DFT results

crystal	space group	case	functional	result
LuF3	P-3m1, No. 164	yttrium dopant on a lutetium site (YLu), 1 in 9	PBE	computed widest gap near the Fermi level 7.463 eV; computed gap between filled and empty levels 7.463 eV
N-melilite (Y2Si3N4O3)	-	(100) surface plane, 7.6 Å film	PBE0@PBE	computed smallest direct gap 3.429 eV
HfTi4VN6	P3m1	O substituting for N (site 2 of 6), 16.7% O	rSCAN	density of states within about 0.4 eV of the Fermi level 0.469 states/eV per atom
bcc Fe	Im-3m, No. 229	silver substitutional (AgFe), 1 in 32	PBE	density of states within about 0.4 eV of the Fermi level 0.964 states/eV per atom; spin polarisation near the Fermi level 11.72 %; largest spin moment on one atom 2.323 μB